When the dissociation of adsorbed Ta(CH3O)2 to adsorbed Ta(CH3O) and CH3O on N-terminated ε-TaN(10-11) is calculated with harmonic transition-state theory on RPBE//rev-vdW-DF2, the log10 k_fwd (s⁻¹) at 200 °C is 4.9, the log10 k_fwd (s⁻¹) at 300 °C is 6.3, the log10 k_fwd (s⁻¹) at 400 °C is 7.4 and the log₁₀(k_−1/s⁻¹), reverse step, per site with θ = 1 for each reacting adsorbate, T = 300 °C is 6.4. We ran transition-state theory on ωB97M(2)//PBE0-D3(BJ) on the gas-phase reaction SiHMe(OEt)2 + NH3 → SiHMe(NH2)(OEt) + EtOH (remark: not checked against measurements; the barrier from the reactants' complex may be much higher) and found that its decadic logarithm of the rate per molecule (s⁻¹) at T = 200 °C with 100 Pa of the co-reactant is -11.5, its decadic logarithm of the rate per molecule (s⁻¹) at T = 300 °C with 100 Pa of the co-reactant is -9.2 and its decadic logarithm of the rate per molecule (s⁻¹) at T = 400 °C with 100 Pa of the co-reactant is -7.5. When S incorporated on an interfacial Ni lattice site in a commensurate NiAl(110)/Ru(0001) heterostructure (A = 0.93 nm² per solute, coincidence lattice of 8:15 surface meshes, azimuthal rotation 30°, Ru strained by -0.2% and -2.2%) is calculated with PBEsol (remark: the same calculation in r2SCAN missed its lab check; an idealized interface, with no sites tried inside the Ru; the conductor would break within itself first), the ΔW_sep per solute atom (Rice-Wang), solute on the Ru fracture surface, negative for embrittlement is -1.95 eV. When the reaction [C2H3O2]* + Hf(MeCp)2Me(OMe) → Me* + [C2H3O2]Hf(MeCp)2(OMe)* (Hf(MeCp)2Me(OMe) = methoxo(methyl)bis(methylcyclopentadienyl)hafnium) at a full inhibitor layer of acetic acid (bound by AcOH + OH* → C2H3O2* + H2O; 6.7 per nm²), less one molecule per cell, on amorphous HfO2 with 6.7 OH per nm² (1.19 nm² cell) is calculated with optB88-vdW//r2SCAN+rVV10 (remark: not checked against measurements; one patch of a glass that a learned potential made), the ETS − E(separated reactants) is 0.70 eV, the transition-state energy relative to the adsorbed state is 1.74 eV and the reaction energy with the products still adsorbed, referenced to the separated reactants is 0.27 eV. When the etch step (*Si)GeF3 + HCl(g) → *SiH + GeClF3(g) (HCl breaking the last Ge-Si back bond) on H-Si(111) surface with each top Si atom singly terminated (1.15 nm² supercell) is calculated with HSE06-D3(BJ)//r2SCAN+rVV10 (remark: r2SCAN+rVV10 missed its lab check on barriers; a lower path may exist), the ΔE‡ relative to the adsorbed reactants is 2.14 eV, the relative TS energy (separated reactants = 0) is 1.86 eV and the backward activation energy Ea,b (adsorbed products as reference) is 1.81 eV. We ran DD-PBE0 on oxygen vacancy in amorphous indium–gallium–zinc oxide (In:Ga:Zn atomic ratio 4:1:1) (number of atoms: 174, sample index: 2) (remark: a learned potential made the glass; not checked against measurements; corrected for the glass's own relaxation) and found that its thermodynamic (+2/0) level measured downwards from the conduction band minimum, with the site optimized separately for each charge state is -0.02 eV. We ran r2SCAN+rVV10 on Pd/1T-SnS2 monolayer with one upper-face S monovacancy (one Pd atom, no substrate) (adsorbed from below) (remark: this method missed its lab check) and found that its h above the central plane of the sheet is -1.94 Å. When interstitial H in a-InGaZnO4 at a reduced density of 5.24 g/cm³ (number of atoms: 168, sample index: 4) is calculated with HSE06 (remark: a learned potential made the glass; the activation energy is too high, to judge by measurements), the long-range Em from the lowest-energy site in the +1 charge state is 1.32 eV.